| Formula | Space group | Theory | Result | measured |
|---|---|---|---|---|
| cotunnite HfO2 | Pnma | r2SCAN shifted to the HSE06 gap | refractive index along the a axis at 589 nm 2.27; refractive index nb at 589 nm 2.24; refractive index at 589 nm for light polarized along c 2.27 | HfO2 (phase not stated): refractive index 1.95 (infrared) |
| NiIrSbO6 | P4_2nm, no. 102 | r2SCAN+U shifted to the HSE06 gap | RI at 589 nm (polarization ⊥ c) 3.20; refractive index at 589 nm for light polarized along c 2.55 | - |
| PbInAlCl6 | P312, no. 149 | r2SCAN shifted to the HSE06 gap + SOC | RI at 589 nm (polarization ⊥ c) 2.04; refractive index at 589 nm for light polarized along c 1.95 | - |
| FrBCl4 | Pmn2_1, no. 31 | r2SCAN+rVV10 shifted to the HSE06 gap | refractive index along the a axis at 589 nm 1.65; refractive index nb at 589 nm 1.65; refractive index at 589 nm for light polarized along c 1.66 | - |
| Cs2HgOsF6 | C2/m | r2SCAN shifted to the HSE06 gap | n(589 nm) at 46° from c 1.63; refractive index at 589 nm in a direction 16° from the a axis 1.64; refractive index nb at 589 nm 1.65 | - |
| Tl4VCl7 | C2/m, no. 12 | r2SCAN+U+rVV10 shifted to the HSE06 gap | refractive index nb at 589 nm 2.07; n(589 nm) at 10° from c 2.12; index of refraction at 589 nm approximately perpendicular to the bc-plane 2.25 | - |
| ordered Hf0.5Ti0.5I3 | C2/m, no. 12 | r2SCAN+U+rVV10 shifted to the HSE06 gap | refractive index at 589 nm for light polarized along c 2.03; refractive index nb at 589 nm 2.39; refractive index along the a axis at 589 nm 2.39 | - |
| Y2OBr3 | C2/m | r2SCAN+rVV10 shifted to the HSE06 gap | refractive index at 589 nm in a direction 7° from the a axis 1.29; refractive index nb at 589 nm 2.60; 589 nm index of refraction with vibration direction nearly normal to (001) 2.67 | - |
| NaGaSn2Cl6 | R3, no. 146 | r2SCAN+rVV10 shifted to the HSE06 gap | RI at 589 nm (polarization ⊥ c) 2.09; refractive index at 589 nm for light polarized along c 2.06 | - |
| C14H24CuN2O10S4 | P-1, no. 2 | r2SCAN+rVV10 shifted to the HSE06 gap | n(589 nm) at 55° from c 1.57; refractive index at 589 nm in a direction 30° from the a axis 1.72; index of refraction at 33° to the b-axis for a wavelength of 589 nm 1.72 | - |
| Ag2Ti2P2S11 | Pnma, no. 62 | r2SCAN+rVV10 shifted to the HSE06 gap | refractive index along the a axis at 589 nm 2.93; refractive index nb at 589 nm 3.18; refractive index at 589 nm for light polarized along c 2.91 | - |
| Gd3NiAlS7 | P63 | r2SCAN shifted to the HSE06 gap | RI at 589 nm (polarization ⊥ c) 2.59; refractive index at 589 nm for light polarized along c 2.64 | - |